Simulation summary

| Formula | Case | Method | Remark | Result |
|---|---|---|---|---|
| ZrSiO₄ glass | one H2O molecule, at one cell's bottleneck, in a ring of 4 Zr, 3 Si and 7 O atoms, centred 1.6 Å from the nearest atom of the undisturbed glass, closest contact H to O 1.71 Å | r2SCAN on r2SCAN+rVV10 geometries | not checked against measurements; a learned potential made the glass; for the intact gas, which may also react with the glass | barrier to permeation (highest point of the easiest path through the glass, relative to the free gas) 0.74 eV; barrier to diffusion (highest point of the easiest path through the glass, relative to the lowest site) 1.82 eV |
| GeO₂ glass | one Ar atom, at one cell's bottleneck, in a ring of 8 Ge and 8 O atoms, centred 2.09 Å from the nearest atom of the undisturbed glass, closest contact Ar to O 2.60 Å | PBE0-D3(BJ) on r2SCAN+rVV10 geometries | not checked against measurements; a learned potential made the glass | barrier to permeation (highest point of the easiest path through the glass, relative to the free gas) 1.08 eV; barrier to diffusion (highest point of the easiest path through the glass, relative to the lowest site) 1.30 eV |
| Al₂SiO₅ glass | one Kr atom, at one cell's bottleneck, in a ring of 5 Al, 1 Si and 6 O atoms, centred 1.09 Å from the nearest atom of the undisturbed glass, closest contact Kr to Al 2.42 Å | r2SCAN+rVV10 | not checked against measurements; a learned potential made the glass; bonds of the glass change | barrier to permeation (highest point of the easiest path through the glass, relative to the free gas) 5.31 eV; zero-point correction to the barrier to permeation 0.02 eV |
| MgAl₂O₄ glass | one He atom, at one cell's bottleneck, in a ring of 2 Al, 2 Mg and 4 O atoms, centred 1.87 Å from the nearest atom of the undisturbed glass, closest contact He to Al 2.05 Å | PBE0-D3(BJ) on r2SCAN+rVV10 geometries | not checked against measurements; a learned potential made the glass | barrier to permeation (highest point of the easiest path through the glass, relative to the free gas) 1.20 eV; barrier to diffusion (highest point of the easiest path through the glass, relative to the lowest site) 1.15 eV |
| amorphous SiO2 of ordinary density, built by bond switching | one HCl molecule | rev-vdW-DF2 on r2SCAN+rVV10 geometries | not checked against measurements; the glass is a bond-switching model; in some cells the gas only turns or shifts at the saddle, or the top is approximate, as no saddle converged | barrier to permeation (highest point of the easiest path through the glass, relative to the free gas, median over 5 cells) 1.09 eV; barrier to diffusion (highest point of the easiest path through the glass, relative to the lowest site, median over 5 cells) 1.41 eV |
| WO₃ glass | one Ar atom, single-cell bottleneck, center-to-nearest-atom distance 2.71 Å in the pristine glass, closest approach 2.97 Å between Ar and O | r2SCAN on r2SCAN+rVV10 geometries | not checked against measurements; a learned potential made the glass; its cells are open ones, with large voids; a lower path may be missing; the top is approximate, as no saddle converged | barrier to permeation (highest point of the easiest path through the glass, relative to the free gas) 0.04 eV; barrier to diffusion (highest point of the easiest path through the glass, relative to the lowest site) 0.14 eV |
| Na₂Si₂O₅ glass | one He atom, at one cell's bottleneck, in a ring of 3 Na, 2 Si and 5 O atoms, centred 1.96 Å from the nearest atom of the undisturbed glass, closest contact He to Na 2.12 Å | PBE0-D3(BJ) on r2SCAN+rVV10 geometries | not checked against measurements; a learned potential made the glass | barrier to permeation (highest point of the easiest path through the glass, relative to the free gas) 0.40 eV; barrier to diffusion (highest point of the easiest path through the glass, relative to the lowest site) 0.45 eV |
| amorphous GeS2 | one triplet O2 molecule, at one cell's bottleneck, centred 2.51 Å from the nearest atom of the undisturbed glass, closest contact O to S 3.06 Å | rev-vdW-DF2 on r2SCAN+rVV10 geometries | not checked against measurements; a learned potential made the glass; the search can miss sites where the gas takes an electron or reacts | barrier to permeation (highest point of the easiest path through the glass, relative to the free gas) 0.36 eV; barrier to diffusion (highest point of the easiest path through the glass, relative to the lowest site) 0.50 eV |
| borosilicate glass with four B to 15 Si (modelled as Si30B8O72) | one NH3 molecule | r2SCAN on r2SCAN+rVV10 geometries | not checked against measurements; the glass is a bond-switching model; in some cells a lower path may be missing | barrier to permeation (highest point of the easiest path through the glass, relative to the free gas, median over 5 cells) 0.78 eV; barrier to diffusion (highest point of the easiest path through the glass, relative to the lowest site, median over 5 cells) 1.61 eV |
| TiO₂ glass | one triplet O2 molecule, at one cell's bottleneck, in a ring of 6 Ti and 6 O atoms, centred 1.53 Å from the nearest atom of the undisturbed glass, closest contact O to O 2.27 Å | rev-vdW-DF2 on r2SCAN+rVV10 geometries | not checked against measurements; a learned potential made the glass; bonds of the glass change; the search can miss sites where the gas takes an electron or reacts; a lower path may be missing | barrier to permeation (highest point of the easiest path through the glass, relative to the free gas) 3.15 eV; barrier to diffusion (highest point of the easiest path through the glass, relative to the lowest site) 2.21 eV |
| amorphous SnO2 | one Ne atom, at one cell's bottleneck, in a ring of 6 Sn and 6 O atoms, centred 1.53 Å from the nearest atom of the undisturbed glass, closest contact Ne to O 2.14 Å | PBE0-D3(BJ) on r2SCAN+rVV10 geometries | not checked against measurements; a learned potential made the glass; bonds of the glass change | barrier to permeation (highest point of the easiest path through the glass, relative to the free gas) 2.67 eV; barrier to diffusion (highest point of the easiest path through the glass, relative to the lowest site) 2.69 eV |
| amorphous CaMgSi2O6 | one N2 molecule, at one cell's bottleneck, in a ring of 2 Ca, 1 Mg, 3 Si and 6 O atoms, centred 1.46 Å from the nearest atom of the undisturbed glass, closest contact N to O 2.38 Å | rev-vdW-DF2 on r2SCAN+rVV10 geometries | not checked against measurements; a learned potential made the glass; bonds of the glass change; a lower path may be missing | barrier to permeation (highest point of the easiest path through the glass, relative to the free gas) 3.05 eV; barrier to diffusion (highest point of the easiest path through the glass, relative to the lowest site) 2.19 eV |